Calculated properties

| formula | case | functional | remark | result |
|---|---|---|---|---|
| the reaction Al(Me-amd)I2* → Al(Me-amd)I* + I* on Al/Cu-terminated θ-CuAl2(101) | Me-amd: N,N'-dimethylacetamidinate | harmonic transition-state theory on optB88-vdW//rev-vdW-DF2 | the same calculation in rev-vdW-DF2 missed its lab check on barriers; the saddle has no imaginary mode on a rigid slab | log10 kf(200 °C) in s⁻¹ 12.0; log10 kf(300 °C) in s⁻¹ 12.1; log10 kf(400 °C) in s⁻¹ 12.2; log10(k_rev/s⁻¹) at 300 °C, per site at unit coverages 10.7; log10 of the reactive uptake coefficient per gas-surface collision at T = 300 °C 0.0 |
| Ge on Si's site near the interface of SiO2 on Si0.5Ge0.5(001) strained to Si | 1.2 Å into the amorphous SiO2 from interface 1, at a site bonded to 4 O, Fermi level at the VBM of Si0.5Ge0.5, against Ge and Si | HISS | one site in one model; not checked against measurements | formation energy (q = 0) 3.89 eV |